DFT results

L12 NbRh3, under biaxial strain of +3% in the (110) plane, other dimensions fixed by hybrid DFT (HSE06) (remark: without LO-TO splitting) → highest zone-center phonon 225 cm-1
BaCuInSn2 (#44) by DFT-PBEsol → volume 26 Å³/atom
ordered In1.5Al1.5NAs2 (#156) by DFT (LDA) → volume 20 Å³/atom
Y3Ag2AuCu3In3 (Imm2) by DFT (r2SCAN) → density 8.575 g/cm³, mean distance to the nearest neighbour 2.898 Å, lattice constant a 4.801 Å, lattice constant b 14.43 Å, lattice constant c 6.789 Å, mean distance from Ag to its 8 nearest neighbours 2.947 Å
GdRbS2 (#166) by LDA+U → largest spin moment on one atom 6.877 μB
BaAs (P-6m2) by DFT-PBEsol → volume 35 Å³/atom
CoRhAg2Te8 (#12) by SevenNet-0 (machine-learned potential) → highest zone-centre vibration of the computed cell 187.3 cm⁻¹, energy of mixing from RhAgTe4 and CoAgTe4 in the P2/m structure -1.709 meV/atom
Ag2Al2SO3 (Pc) by DFT-PBEsol → electron effective mass 0.26 m_e